DFT results

| Compound | Symmetry | System | Theory | Remark | Computed band gap [eV] |
|---|---|---|---|---|---|
| Sb2PClI2 | Pmc21, No. 26 | on the lattice of Sb2AsClI2 | r2SCAN+D3(BJ)-ATM | - | 0.69 |
| Y2Sc3N5 | C2/m | - | PBE | doubtful: the gap is so narrow that the bands may be crossed or inverted | 0.09 |
| HfZr3O8 | P-4m2, No. 115 | +2.25% shear strain between [001] and [110] | r2SCAN+rVV10 | - | 4.67 |
| Si2GeSn | Pmma, No. 51 | +0.8% uniaxial strain along [100] | LDA | - | 0.00 |
| CdZnSeTe | P3m1 | on the lattice of MgZnSeTe | HSE06@PBE | - | 1.68 |
| Sr2HfZrO6 | I4/m, No. 87 | - | RPBE | - | 4.00 |
| InGa2N3 | P3m1 | - | HSE06 | - | 1.59 |
| LiBiTe2 | R-3m | - | r²SCAN | - | 1.45 |